The (100) surface of hafnium lead silicide Hf2PbSi [Pmn2_1] (5.9 Å film) was studied in PBE, where its surface energy per unit area equals 1.20 J/m2.